DFT results

Compound; Symmetry; Case; Theory; Remark; Result
Gd2Co2B3C; P1; -; PBEsol; -; calculated band gap 0.00 eV
ordered AlP0.25As0.75; P3m1; (11-20)-oriented surface, 4.0 Å thin film; PBEsol; -; electron affinity 3.79 eV
In3Al3P2As4; P3m1; neutral antisite P on the As sublattice (site 4 of 4), supercell size: 48 atoms, reference: pure elements; PBEsol; -; formation energy -0.20 eV
V4Co3Ru; Im-3m; -; r2SCAN; -; volume 12.4 Å³/atom
Y3Sc2InN6; C2/m; La atom occupying an Y lattice site (site 1 of 2), 1 of 9 replaced; r2SCAN; doubtful: the cells may differ in a second way, such as a distortion that only some of them made, so their differences needn't come from the stated change; substitution energy 1.78 eV
NbSeTe; R3m; -; LDA; -; "density of states within about 0.2 eV of the Fermi level 0.972 states/eV per atom; mean Fermi velocity 2.223 10⁵ m/s"
Ta2Nb2TiC5; R3m; Zr atom occupying a Nb lattice site (site 2 of 2), 1 of 8 replaced; PBEsol; -; substitution energy -0.49 eV
MnRe3Al2; Amm2; -; r2SCAN; -; "density 13.61 g/cm³; mean distance to the nearest neighbour 2.571 Å; lattice constant a 4.160 Å; lattice constant b 4.161 Å; lattice constant c 9.411 Å; mean distance from Mn to its 8 nearest neighbours 2.579 Å"
cubic BaF2; -; (110)-oriented surface, 6.5 Å thin film; HISS+SOC; -; electron affinity 0.51 eV
TaRu; Cmmm; (110)-oriented surface, 9.0 Å thin film; r2SCAN; -; "mean distance to the nearest neighbour 2.639 Å; distance between the film's outermost nuclei 6.819 Å; shortest distance between two atoms 2.535 Å"
Ti6Ga2C; Fm-3m; (111)-oriented surface, 14.0 Å thin film; r2SCAN; doubtful: it includes the strain energy of another functional's geometry; surface energy 1.82 J/m2
SrPd2P4; I4/mmm; (100) surface, 10.3 Å film; mBEEF; doubtful: it includes the strain energy of another functional's geometry; surface energy 0.44 J/m2
Sc6Ru5Fe; C2/m; Pd substituting for Ru (site 1 of 3), 1 in 10; PBEsol; -; "density of states within about 0.4 eV of the Fermi level 0.879 states/eV per atom; spin polarisation near the Fermi level -32.36 %; net spin moment of the cell 3.489 μB; largest spin moment on one atom 1.722 μB"
cubic Laves phase TiCo2; -; Cr atom occupying a Co lattice site, dopant: Cr, 25%; LDA; -; density of states within about 0.4 eV of the Fermi level 1.238 states/eV per atom
MoAl; -; (100) film, about 8 Å thick, with Si for the outermost Al; v2-sregTM; -; work function 4.22 eV
YSc4Hf; Amm2; -; SCAN+rVV10; doubtful: it includes the strain energy of another functional's geometry; formation energy 0.05 eV/atom
Co2Ag3Al3; Cm; (010)-oriented surface, 7.2 Å thin film; HSE06; doubtful; work function 4.00 eV
InAl5As3Sb3; P3m1; Ge substituting for Sb (site 3 of 3), 1 in 9; r2SCAN+rVV10; -; "calculated widest gap near the Fermi level 0.428 eV; calculated gap between filled and empty levels 0.000 eV"
CsTlK2S2; Pmn2_1; -; HSE06; -; "hole mass (harmonic mean over directions) 1.147 m_e; median energy of the optical transitions 5.512 eV"
Mg7Sb; P-6m2; neutral Mg-on-Sb antisite, 48-atom cell; r2SCAN+D3(BJ); doubtful; density of states within about 0.4 eV of the Fermi level 0.398 states/eV per atom
YZnSn2; P4/nmm; (100) surface, 4.3 Å film; HSEsol; -; work function 4.24 eV
Mg2Rh3In; P4/mmm; (110)-oriented surface, 6.6 Å thin film; r2SCAN+SOC; -; surface energy 1.66 J/m2
NaCl-type ErS; -; La atom occupying an Er lattice site, 1 of 16 replaced; PBEsol; not the ground state; "spin polarisation near the Fermi level -91.41 %; largest spin moment on one atom 2.372 μB"
Bi2AsTe; R-3m; (10-10)-oriented surface, 3.9 Å thin film; PET-OMat-S (machine-learned potential); -; surface energy 0.35 J/m2